| Compound | System | lab value | Theory | Spread of the onset of absorption between polarisations [eV] | Absorption coefficient at 193 nm [per μm] | Limiting solar efficiency of a film 500 nm thick [%] | Electronic permittivity by independent particles |
|---|---|---|---|---|---|---|---|
| hematite (Fe$_{2}$O$_{3}$) | gap: own, wavelength: 193, thickness: 500 | electronic permittivity 6.7 (α, along c, 298 K, infrared-active phonon modes) | r²SCAN+U with independent particles and r²SCAN+U's gap | 0.01 | 103.93 | 12.7 | 6.39 |